K3CuO3 [No. 14], temperature: 300; Boltzmann equation in PET-MAD, on a structure that the potential relaxed and DFT didn't; mean lattice thermal conductivity κL at 300 K (BTE, machine learning potential): 1.19 W m-1 K-1; κph at 300 K along the most thermally conductive direction, from the BTE using a machine learning potential (MLP): 1.41 W m-1 K-1; phonon thermal conductivity κph in the direction where it is lowest, from the Boltzmann equation with an ML potential at 300 K: 0.93 W m-1 K-1; ratio of largest to smallest principal lattice thermal conductivity at 300 K from the phonon Boltzmann equation with a machine-learnt potential: 1.53; κL,avg (300 K, isotopically pure, BTE, MLIP): 1.19 W m-1 K-1; mean relative phonon linewidth at 300 K (BTE, machine-learning potential): 5.24 %
zinc-blende Sn0.5Si0.5; DFT (r2SCAN); D_calc: 4.48 g/cm³; formation energy with respect to competing phases: 149 meV/atom; E_coh per atom: 3.81 eV atom⁻¹
AlZr6N4 [Cmcm]; DFT (r2SCAN); shear modulus: 113 GPa; elastic modulus (E): 282 GPa
SrCa3Al4Ge4 [No. 187]; DFT (r2SCAN); average volume per atom: 23.4 Å^3/atom
Cu2Mg5Cd3I18(0001) surface [No. 150]; r2SCAN+rVV10; E_surf: 0.11 J m⁻²
Y3Ge7 [Cmmm]; DFT (r2SCAN); compression modulus: 79 GPa
Gd3GaO6 [Cmc21]; hybrid DFT (HSE06); theoretical min. direct gap: 5.43 eV; bandgap calculated with spin–orbit coupling (SOC): 5.26 eV
Rb3KLi2Fe2F12 [No. 160]; DFT (r2SCAN); maximum local magnetic moment: 4.04 μ_B; saturation magnetisation μ_0M_s: 0.00 T; energy change from FM to the most stable non-FM ordering: -1 meV per magnetic atom
Mg6SiO8 [No. 225], temperature: 300; Boltzmann equation in the hybrid HSE06; directionally averaged HSE06 κL at 300 K: 16.1 W m-1 K-1; lowest directional lattice thermal conductivity at 300 K from the Boltzmann transport equation with HSE06: 16.09 W m-1 K-1; max/min LTC anisotropy at 300 K (DFT-HSE06 + BTE): 1.00; HSE06-BTE average phonon linewidth normalized by frequency at 300 K: 1.14 %; relative weight of the Wigner coherence term in κ_lat at 300 K (BTE with the HSE06 hybrid functional): 4.77 %
Sc3ZrCoRh3SbTe3 [Cm], gap: HSE06, wavelength: 450, period: 100, width: 30, height: 150; r2SCAN with the gap of HSE06, with independent particles; film refractive index at 450 nm: 4.36; extinction coefficient κ of the film at a wavelength of 450 nm: 1.96
NiTe2O5 [No. 62]; r2SCAN+U; E_f: -1.20 eV atom⁻¹
PaSi3 [Pm-3m], (110) surface; DFT (PBEsol); E_surf: 1.65 J m⁻²